DFT results

compound  space group  case  theory  N(E) within ~0.2 eV of EF [states/eV per atom]
Hf6AlAs2(10-10) slab  P-62m  18.8 Å film  r²SCAN  0.615